HSE06 on r2SCAN geometries gives an In atom (bonded to 6 O; 2.97 Å from the defect) (the lower in coupling of 2 such) at interstitial H (charge -1; as a hydroxyl; nearest metals Zn at 2.4 Å, In at 2.5 Å, Zn at 2.7 Å, In at 2.8 Å and In at 3.0 Å) in amorphous In-Ga-Zn oxide (In:Ga:Zn = 4:1:1) (remark: such values missed their lab check, which had only other elements; a learned potential made the glass; it may ionize in a larger cell; metals trap two of the electrons, and in HSE06 such forms are almost never as stable as charge +1) a ¹¹⁵In NMR quadrupolar coupling parameter C_Q of -163 MHz.
r2SCAN predicts that an In atom (bonded to 7 O; 3.56 Å from the defect) at an O vacancy (charge +2; the missing O was bonded to 2 Ga; nearest metals Ga at 2.2 Å, Ga at 2.7 Å, Ga at 2.9 Å, In at 3.4 Å and In at 3.5 Å) in non-crystalline In-Ga oxide of metal composition In:Ga = 1:2 (remark: such values missed their lab check, which had only other elements; a learned potential made the glass) has a ¹¹⁵In NMR quadrupolar coupling parameter C_Q of -53 MHz and an asymmetry parameter η of the electric field gradient tensor of 0.73.
r2SCAN gives an In atom (bonded to 5 O and 1 H; to 6 O without the defect; 2.10 Å from the defect) at interstitial H (charge -1; as H on metal; nearest metals Ga at 1.7 Å, In at 2.1 Å, In at 2.1 Å, In at 2.9 Å and Ga at 3.2 Å) in a-In–Ga–Zn–O with cation ratio In:Ga:Zn = 3:2:1 (remark: such values missed their lab check, which had only other elements; a learned potential made the glass; usually not the lowest form at this charge) a ¹¹⁵In NMR quadrupolar coupling parameter C_Q of 224 MHz and an asymmetry parameter η of the electric field gradient tensor of 0.59.
HSE06 on r2SCAN geometries predicts that an In atom (bonded to 6 O; 3.92 Å from the defect) at an O vacancy holding one H (charge +1; as H on metal; the missing O was bonded to 2 In and 2 Zn; nearest metals Zn at 1.9 Å, In at 2.2 Å, In at 2.3 Å, Zn at 2.7 Å and In at 3.8 Å) in non-crystalline In-Zn oxide of metal composition In:Zn = 5:1 (remark: such values missed their lab check, which had only other elements; a learned potential made the glass) has a ¹¹⁵In NMR quadrupolar coupling parameter C_Q of 167 MHz.
LAK on r2SCAN geometries gives an In atom (bonded to 6 O; 2.85 Å from the defect) at interstitial H (charge -1; as a hydroxyl; nearest metals Ga at 2.3 Å, Zn at 2.6 Å, In at 2.7 Å, Ga at 2.8 Å and In at 2.8 Å) in a-In–Ga–Zn–O with cation ratio In:Ga:Zn = 3:1:2 (remark: such values missed their lab check, which had only other elements; a learned potential made the glass; it may ionize in a larger cell; metals trap two of the electrons, and in HSE06 such forms are almost never as stable as charge +1) a ¹¹⁵In NMR quadrupolar coupling parameter C_Q of -114 MHz.
r2SCAN predicts that an In atom (bonded to 6 O; to 5 O without the defect; 2.61 Å from the defect) at interstitial H (charge -1; as a hydroxyl; nearest metals In at 2.4 Å, In at 2.5 Å, In at 2.5 Å, In at 2.6 Å and Ga at 3.0 Å) in amorphous In-Ga oxide (In:Ga = 2:1) (remark: such values missed their lab check, which had only other elements; a learned potential made the glass; metals trap two of the electrons, and in HSE06 such forms are almost never as stable as charge +1; includes a lasting rearrangement of the glass) has a ¹¹⁵In NMR quadrupolar coupling parameter C_Q of -216 MHz and an asymmetry parameter η of the electric field gradient tensor of 0.36.
r2SCAN gives an In atom (bonded to 6 O; 3.68 Å from the defect) at an O vacancy (charge +2; the missing O was bonded to 4 In; nearest metals In at 2.3 Å, In at 2.4 Å, In at 2.5 Å, In at 2.8 Å and Zn at 3.4 Å) in non-crystalline In-Zn oxide of metal composition In:Zn = 2:1 (remark: such values missed their lab check, which had only other elements; a learned potential made the glass) a ¹¹⁵In NMR quadrupolar coupling parameter C_Q of -265 MHz and an asymmetry parameter η of the electric field gradient tensor of 0.74.
HSE06 on r2SCAN geometries gives an In atom (bonded to 6 O at 2.05 to 2.60 Å) in a-In–Ga–Zn–O with cation ratio In:Ga:Zn = 2:1:1 (no defects, quench #8) (remark: such values missed their lab check, which had only other elements; a learned potential made the glass) a ¹¹⁵In NMR quadrupolar coupling parameter C_Q of -215 MHz.
HSE06 on r2SCAN geometries gives an In atom (bonded to 6 O at 2.09 to 2.43 Å) in amorphous In₂O₃ (a-In₂O₃) (no defects, quench #5) (remark: such values missed their lab check, which had only other elements; a learned potential made the glass) a ¹¹⁵In NMR quadrupolar coupling parameter C_Q of -218 MHz.
LAK on r2SCAN geometries gives an In atom (bonded to 5 O; 3.97 Å from the defect) at an O vacancy with one H 3.0 Å away (charge -1; as H on metal; the missing O was bonded to 1 In and 2 Zn; the metals nearest to the vacant site are In at 1.5 Å, Zn at 1.7 Å, Zn at 2.6 Å, Ga at 3.1 Å and Zn at 3.1 Å) in a-In–Ga–Zn–O with cation ratio In:Ga:Zn = 1:1:4 (remark: such values missed their lab check, which had only other elements; a learned potential made the glass; metals trap two of the electrons, and in HSE06 such forms are almost never as stable as charge +1) a ¹¹⁵In NMR quadrupolar coupling parameter C_Q of -243 MHz.
HSE06 on r2SCAN geometries predicts that an In atom (bonded to 4 O and 1 H; to 5 O without the defect; 2.21 Å from the defect) at an O vacancy holding two H (charge +2; as one H on metal and a hydroxyl; the missing O was bonded to 1 In, 1 Ga and 2 Zn; nearest metals Zn at 2.0 Å, Zn at 2.0 Å, In at 2.2 Å, Ga at 2.4 Å and Zn at 3.4 Å) in a-In–Ga–Zn–O with cation ratio In:Ga:Zn = 1:1:2 (remark: such values missed their lab check, which had only other elements; a learned potential made the glass) has a ¹¹⁵In NMR quadrupolar coupling parameter C_Q of 249 MHz.
r2SCAN predicts that an In atom (bonded to 5 O; to 6 O without the defect; 2.29 Å from the defect) at an O vacancy holding one H (charge +1; as H on metal; the missing O was bonded to 2 In and 2 Zn; nearest metals Zn at 2.0 Å, In at 2.3 Å, In at 2.3 Å, Zn at 3.0 Å and Zn at 3.1 Å) in a-In–Ga–Zn–O with cation ratio In:Ga:Zn = 2:1:3 (remark: such values missed their lab check, which had only other elements; a learned potential made the glass) has a ¹¹⁵In NMR quadrupolar coupling parameter C_Q of -148 MHz and an asymmetry parameter η of the electric field gradient tensor of 0.85.
LAK on r2SCAN geometries predicts that an In atom (bonded to 6 O; 3.94 Å from the defect) at two interstitial H from a split H2 (charge 0; as one H on metal and a hydroxyl; the metals nearest to either H are In at 1.9 Å, In at 2.4 Å, Ga at 2.4 Å, In at 2.5 Å and In at 2.9 Å) in non-crystalline In-Ga oxide of metal composition In:Ga = 3:1 (remark: such values missed their lab check, which had only other elements; a learned potential made the glass) has a ¹¹⁵In NMR quadrupolar coupling parameter C_Q of 203 MHz.
r2SCAN gives an In atom (bonded to 6 O at 2.10 to 2.31 Å) in a-In–Ga–Zn–O with cation ratio In:Ga:Zn = 3:1:1 (no defects, quench #8) (remark: such values missed their lab check, which had only other elements; a learned potential made the glass) a ¹¹⁵In NMR quadrupolar coupling parameter C_Q of -240 MHz and an asymmetry parameter η of the electric field gradient tensor of 0.41.
LAK on r2SCAN geometries gives an In atom (bonded to 4 O; 3.02 Å from the defect) at an O vacancy holding two H (charge +2; as one H on metal and a hydroxyl; the missing O was bonded to 4 Zn; nearest metals Zn at 1.8 Å, Zn at 2.1 Å, Zn at 2.7 Å, Zn at 2.9 Å and Ga at 3.5 Å) in a-In–Ga–Zn–O with cation ratio In:Ga:Zn = 1:3:6 (remark: such values missed their lab check, which had only other elements; a learned potential made the glass; the sign means little, as η is near 1) a ¹¹⁵In NMR quadrupolar coupling parameter C_Q of -298 MHz.
r2SCAN predicts that an In atom (bonded to 6 O; 3.69 Å from the defect) at an O vacancy holding two H (charge 0; as two H on metals; the missing O was bonded to 2 In and 2 Zn; nearest metals In at 2.1 Å, Zn at 2.2 Å, Zn at 2.4 Å, In at 2.8 Å and Zn at 3.0 Å) in amorphous In-Zn oxide (In:Zn = 1:2) (remark: such values missed their lab check, which had only other elements; a learned potential made the glass; includes a lasting rearrangement of the glass; the sign means little, as η is near 1) has a ¹¹⁵In NMR quadrupolar coupling parameter C_Q of 194 MHz and an asymmetry parameter η of the electric field gradient tensor of 0.99.
r2SCAN gives an In atom (bonded to 5 O at 2.09 to 2.20 Å) in non-crystalline In-Ga oxide of metal composition In:Ga = 1:5 (no defects, quench #8) (remark: such values missed their lab check, which had only other elements; a learned potential made the glass; the sign means little, as η is near 1) a ¹¹⁵In NMR quadrupolar coupling parameter C_Q of 243 MHz and an asymmetry parameter η of the electric field gradient tensor of 0.91.
LAK on r2SCAN geometries gives an In atom (bonded to 4 O; to 5 O without the defect; 1.93 Å from the defect) at an O vacancy (charge 0; the missing O was bonded to 2 In and 1 Zn; nearest metals Zn at 1.2 Å, In at 1.9 Å, In at 2.1 Å, Zn at 3.2 Å and Zn at 3.4 Å) in non-crystalline In-Zn oxide of metal composition In:Zn = 1:3 (remark: such values missed their lab check, which had only other elements; a learned potential made the glass) a ¹¹⁵In NMR quadrupolar coupling parameter C_Q of -296 MHz.
LAK on r2SCAN geometries gives an In atom (bonded to 6 O; 3.48 Å from the defect) at interstitial H (charge -1; as H on metal; nearest metals Zn at 1.7 Å, Zn at 1.8 Å, Zn at 2.9 Å, Zn at 2.9 Å and In at 3.1 Å) in amorphous In-Ga-Zn oxide (In:Ga:Zn = 5:1:6) (remark: such values missed their lab check, which had only other elements; a learned potential made the glass; usually not the lowest form at this charge) a ¹¹⁵In NMR quadrupolar coupling parameter C_Q of 139 MHz.
r2SCAN gives an In atom (bonded to 5 O; 3.96 Å from the defect) at an O vacancy (charge 0; the missing O was bonded to 1 In and 2 Ga; nearest metals Ga at 1.6 Å, Ga at 1.6 Å, In at 2.3 Å, Ga at 3.5 Å and Ga at 3.8 Å) in a-In–Ga–Zn–O with cation ratio In:Ga:Zn = 2:3:1 (remark: such values missed their lab check, which had only other elements; a learned potential made the glass) a ¹¹⁵In NMR quadrupolar coupling parameter C_Q of -306 MHz and an asymmetry parameter η of the electric field gradient tensor of 0.52.
HSE06 on r2SCAN geometries predicts that an In atom (bonded to 6 O; 2.86 Å from the defect) at an O vacancy with one H 2.0 Å away (charge -1; as H on metal; the missing O was bonded to 3 In and 1 Zn; the metals nearest to the vacant site are Zn at 1.5 Å, In at 2.0 Å, In at 2.3 Å, In at 2.8 Å and In at 3.0 Å) in amorphous In-Zn oxide (In:Zn = 1:1) (remark: such values missed their lab check, which had only other elements; a learned potential made the glass; it may ionize in a larger cell; metals trap two of the electrons, and in HSE06 such forms are almost never as stable as charge +1) has a ¹¹⁵In NMR quadrupolar coupling parameter C_Q of -174 MHz.
LAK on r2SCAN geometries predicts that an In atom (neighbours O at 1.99, 2.05 and 2.19 Å; H at 1.76 Å; nearest metal In at 3.21 Å; 1.76 Å from the defect) at an O vacancy holding one H (charge +1; as H on metal; the missing O was bonded to 3 In and 1 Ga; nearest metals In at 2.5 Å, In at 2.5 Å, In at 2.7 Å, Ga at 2.7 Å and In at 3.0 Å) in non-crystalline In-Ga oxide of metal composition In:Ga = 1:1 (remark: such values missed their lab check, which had only other elements; a learned potential made the glass; includes a lasting rearrangement of the glass) has a ¹¹⁵In NMR quadrupolar coupling parameter C_Q of 378 MHz and an asymmetry parameter η of the electric field gradient tensor of 0.40.
r2SCAN predicts that an In atom (bonded to 5 O; 3.99 Å from the defect) (the higher in coupling of 2 such) at an O vacancy holding two H (charge 0; as two H on metals; the missing O was bonded to 2 In and 2 Zn; nearest metals In at 2.1 Å, Zn at 2.3 Å, In at 2.4 Å, Zn at 2.6 Å and Zn at 3.7 Å) in amorphous In-Ga-Zn oxide (In:Ga:Zn = 5:1:3) (remark: such values missed their lab check, which had only other elements; a learned potential made the glass; the sign means little, as η is near 1) has a ¹¹⁵In NMR quadrupolar coupling parameter C_Q of 223 MHz and an asymmetry parameter η of the electric field gradient tensor of 0.94.
HSE06 on r2SCAN geometries predicts that an In atom (bonded to 5 O; 3.43 Å from the defect) at an O vacancy (charge +2; the missing O was bonded to 2 In and 1 Zn; nearest metals Zn at 1.7 Å, In at 2.5 Å, In at 2.6 Å, In at 3.4 Å and In at 3.5 Å) in amorphous In-Ga-Zn oxide (In:Ga:Zn = 10:1:1) (remark: such values missed their lab check, which had only other elements; a learned potential made the glass) has a ¹¹⁵In NMR quadrupolar coupling parameter C_Q of 219 MHz.